First-principles data

When gaseous NbOBr (name: bromooxoniobium) is calculated with binary-encounter-Bethe (BEB) theory on Hartree-Fock orbitals with an ωB97M-V threshold (remark: not checked against measurements), the total electron-impact ionization cross section Q_ion(10 eV) is 0.283 Å².
When gaseous NbCl5(SMe2) (name: pentachloro(dimethyl sulfide)niobium) is calculated with binary-encounter-Bethe (BEB) theory on Hartree-Fock orbitals with an ωB97M-V threshold (remark: not checked against measurements), the total electron-impact ionization cross section Q_ion(10 eV) is 0.0119 Å², the total electron-impact ionization cross section Q_ion(12 eV) is 0.379 Å², the total electron-impact ionization cross section Q_ion(15 eV) is 2.89 Å², the total electron-impact ionization cross section Q_ion(20 eV) is 9.50 Å², the total electron-impact ionization cross section Q_ion(30 eV) is 18.6 Å² and the total electron-impact ionization cross section Q_ion(50 eV) is 26.0 Å².
When gaseous LuMe3 (name: trimethyllutetium) is calculated with binary-encounter-Bethe (BEB) theory on G0W0 levels//ωB97X-D3(BJ) (remark: not checked against measurements), the total electron-impact ionization cross section Q_ion(10 eV) is 0.372 Å², the total electron-impact ionization cross section Q_ion(12 eV) is 1.24 Å², the total electron-impact ionization cross section Q_ion(15 eV) is 3.24 Å², the total electron-impact ionization cross section Q_ion(20 eV) is 6.80 Å², the total electron-impact ionization cross section Q_ion(30 eV) is 11.5 Å² and the total electron-impact ionization cross section Q_ion(50 eV) is 15.0 Å².
We ran binary-encounter-Bethe (BEB) theory on G0W0 levels//ωB97X-D3(BJ) on gaseous SOBr (name: bromooxosulfur) (remark: not checked against measurements) and found that its total electron-impact ionization cross section Q_ion(10 eV) is 0.0205 Å², its total electron-impact ionization cross section Q_ion(12 eV) is 0.269 Å², its total electron-impact ionization cross section Q_ion(15 eV) is 1.36 Å², its total electron-impact ionization cross section Q_ion(20 eV) is 3.33 Å², its total electron-impact ionization cross section Q_ion(30 eV) is 6.08 Å² and its total electron-impact ionization cross section Q_ion(50 eV) is 8.31 Å².
When gaseous InH2(SMe) (name: dihydrido(methanethiolato)indium) is calculated with binary-encounter-Bethe (BEB) theory on G0W0 levels//ωB97X-D3(BJ) (remark: not checked against measurements), the total electron-impact ionization cross section Q_ion(10 eV) is 0.223 Å², the total electron-impact ionization cross section Q_ion(12 eV) is 1.14 Å², the total electron-impact ionization cross section Q_ion(15 eV) is 2.85 Å², the total electron-impact ionization cross section Q_ion(20 eV) is 5.77 Å², the total electron-impact ionization cross section Q_ion(30 eV) is 9.50 Å² and the total electron-impact ionization cross section Q_ion(50 eV) is 12.2 Å².
We ran binary-encounter-Bethe (BEB) theory on G0W0 levels//ωB97X-D3(BJ) on gaseous InCl(NH3) (name: amminechloroindium) (remark: not checked against measurements) and found that its total electron-impact ionization cross section Q_ion(10 eV) is 0.302 Å², its total electron-impact ionization cross section Q_ion(12 eV) is 1.31 Å², its total electron-impact ionization cross section Q_ion(15 eV) is 3.12 Å², its total electron-impact ionization cross section Q_ion(20 eV) is 5.63 Å², its total electron-impact ionization cross section Q_ion(30 eV) is 8.93 Å² and its total electron-impact ionization cross section Q_ion(50 eV) is 11.5 Å².
When gaseous Ge(O)H (name: hydridooxogermanium) is calculated with binary-encounter-Bethe (BEB) theory on G0W0 levels//ωB97X-D3(BJ) (remark: not checked against measurements), the total electron-impact ionization cross section Q_ion(10 eV) is 0.00767 Å², the total electron-impact ionization cross section Q_ion(12 eV) is 0.250 Å², the total electron-impact ionization cross section Q_ion(15 eV) is 1.05 Å², the total electron-impact ionization cross section Q_ion(20 eV) is 2.34 Å², the total electron-impact ionization cross section Q_ion(30 eV) is 4.06 Å² and the total electron-impact ionization cross section Q_ion(50 eV) is 5.38 Å².
When gaseous BMe2(SiMe3) (name: dimethyl(trimethylsilyl)borane) is calculated with binary-encounter-Bethe (BEB) theory on G0W0 levels//ωB97X-D3(BJ) (remark: not checked against measurements), the total electron-impact ionization cross section Q_ion(10 eV) is 0.144 Å², the total electron-impact ionization cross section Q_ion(12 eV) is 0.872 Å², the total electron-impact ionization cross section Q_ion(15 eV) is 3.09 Å², the total electron-impact ionization cross section Q_ion(20 eV) is 8.58 Å², the total electron-impact ionization cross section Q_ion(30 eV) is 16.0 Å² and the total electron-impact ionization cross section Q_ion(50 eV) is 21.5 Å².
When gaseous MoCl4I (name: tetrachloroiodomolybdenum) is calculated with binary-encounter-Bethe (BEB) theory on Hartree-Fock orbitals with an ωB97M-V threshold (remark: not checked against measurements; its ionization threshold is unsure), the total electron-impact ionization cross section Q_ion(10 eV) is 0.0489 Å².
We ran binary-encounter-Bethe (BEB) theory on Hartree-Fock orbitals with an ωB97M-V threshold on gaseous FeI2 (name: iron diiodide) (remark: not checked against measurements; its ionization threshold is unsure) and found that its total electron-impact ionization cross section Q_ion(10 eV) is 0.00721 Å².
When gaseous CuH(dmap) (name: (1-dimethylamino-2-propoxo)hydridocopper) is calculated with binary-encounter-Bethe (BEB) theory on Hartree-Fock orbitals with an ωB97M-V threshold (remark: not checked against measurements), the total electron-impact ionization cross section Q_ion(10 eV) is 0.220 Å² and the total electron-impact ionization cross section Q_ion(12 eV) is 0.740 Å².
When gaseous BHMe (name: hydrido(methyl)boron) is calculated with binary-encounter-Bethe (BEB) theory on G0W0 levels//ωB97X-D3(BJ) (remark: not checked against measurements), the total electron-impact ionization cross section Q_ion(10 eV) is 0.245 Å², the total electron-impact ionization cross section Q_ion(12 eV) is 0.494 Å², the total electron-impact ionization cross section Q_ion(15 eV) is 0.987 Å², the total electron-impact ionization cross section Q_ion(20 eV) is 2.38 Å², the total electron-impact ionization cross section Q_ion(30 eV) is 4.29 Å² and the total electron-impact ionization cross section Q_ion(50 eV) is 5.67 Å².
We ran binary-encounter-Bethe (BEB) theory on Hartree-Fock orbitals with an ωB97M-V threshold on gaseous FeO (name: iron monoxide) (remark: not checked against measurements; its ionization threshold is unsure) and found that its total electron-impact ionization cross section Q_ion(10 eV) is 0.223 Å², its total electron-impact ionization cross section Q_ion(12 eV) is 0.548 Å² and its total electron-impact ionization cross section Q_ion(15 eV) is 1.13 Å².
When gaseous Pd(allyl)H (name: (allyl)hydridopalladium) is calculated with binary-encounter-Bethe (BEB) theory on G0W0 levels//ωB97X-D3(BJ) (remark: not checked against measurements), the total electron-impact ionization cross section Q_ion(10 eV) is 0.470 Å², the total electron-impact ionization cross section Q_ion(12 eV) is 1.52 Å², the total electron-impact ionization cross section Q_ion(15 eV) is 3.45 Å², the total electron-impact ionization cross section Q_ion(20 eV) is 6.73 Å², the total electron-impact ionization cross section Q_ion(30 eV) is 11.2 Å² and the total electron-impact ionization cross section Q_ion(50 eV) is 14.7 Å².
We ran binary-encounter-Bethe (BEB) theory on Hartree-Fock orbitals with an ωB97M-V threshold on gaseous Sb(SMe)3 (name: tris(methanethiolato)antimony) (remark: not checked against measurements) and found that its total electron-impact ionization cross section Q_ion(10 eV) is 0.589 Å², its total electron-impact ionization cross section Q_ion(12 eV) is 2.32 Å², its total electron-impact ionization cross section Q_ion(15 eV) is 5.52 Å², its total electron-impact ionization cross section Q_ion(20 eV) is 11.1 Å², its total electron-impact ionization cross section Q_ion(30 eV) is 18.5 Å² and its total electron-impact ionization cross section Q_ion(50 eV) is 23.7 Å².
When gaseous VCl3(NiPr2) (name: trichloro(diisopropylamido)vanadium) is calculated with binary-encounter-Bethe (BEB) theory on Hartree-Fock orbitals with an ωB97M-V threshold (remark: not checked against measurements; its ionization threshold is unsure), the total electron-impact ionization cross section Q_ion(10 eV) is 0.235 Å², the total electron-impact ionization cross section Q_ion(12 eV) is 0.685 Å², the total electron-impact ionization cross section Q_ion(15 eV) is 3.12 Å², the total electron-impact ionization cross section Q_ion(20 eV) is 9.21 Å², the total electron-impact ionization cross section Q_ion(30 eV) is 18.4 Å² and the total electron-impact ionization cross section Q_ion(50 eV) is 26.5 Å².
We ran binary-encounter-Bethe (BEB) theory on G0W0 levels//ωB97X-D3(BJ) on gaseous Si(CH2Ph)F3 (name: (benzyl)trifluorosilane) (remark: not checked against measurements) and found that its total electron-impact ionization cross section Q_ion(10 eV) is 0.222 Å², its total electron-impact ionization cross section Q_ion(12 eV) is 0.878 Å², its total electron-impact ionization cross section Q_ion(15 eV) is 2.44 Å², its total electron-impact ionization cross section Q_ion(20 eV) is 6.41 Å², its total electron-impact ionization cross section Q_ion(30 eV) is 13.3 Å² and its total electron-impact ionization cross section Q_ion(50 eV) is 19.5 Å².
When gaseous Ga(MeCp)Me2 (name: dimethyl(methylcyclopentadienyl)gallium) is calculated with binary-encounter-Bethe (BEB) theory on G0W0 levels//ωB97X-D3(BJ) (remark: not checked against measurements), the total electron-impact ionization cross section Q_ion(10 eV) is 0.736 Å², the total electron-impact ionization cross section Q_ion(12 eV) is 1.85 Å², the total electron-impact ionization cross section Q_ion(15 eV) is 4.51 Å², the total electron-impact ionization cross section Q_ion(20 eV) is 10.1 Å², the total electron-impact ionization cross section Q_ion(30 eV) is 18.0 Å² and the total electron-impact ionization cross section Q_ion(50 eV) is 24.1 Å².
We ran binary-encounter-Bethe (BEB) theory on G0W0 levels//ωB97X-D3(BJ) on gaseous CrBr (name: chromium monobromide) (remark: not checked against measurements) and found that its total electron-impact ionization cross section Q_ion(10 eV) is 0.363 Å², its total electron-impact ionization cross section Q_ion(12 eV) is 1.50 Å², its total electron-impact ionization cross section Q_ion(15 eV) is 3.18 Å², its total electron-impact ionization cross section Q_ion(20 eV) is 5.22 Å², its total electron-impact ionization cross section Q_ion(30 eV) is 7.58 Å² and its total electron-impact ionization cross section Q_ion(50 eV) is 9.17 Å².
When gaseous Fe(PF3)3 (name: tris(trifluorophosphine)iron) is calculated with binary-encounter-Bethe (BEB) theory on Hartree-Fock orbitals with an ωB97M-V threshold (remark: not checked against measurements), the total electron-impact ionization cross section Q_ion(10 eV) is 0.283 Å², the total electron-impact ionization cross section Q_ion(12 eV) is 0.622 Å², the total electron-impact ionization cross section Q_ion(15 eV) is 1.23 Å² and the total electron-impact ionization cross section Q_ion(20 eV) is 2.61 Å².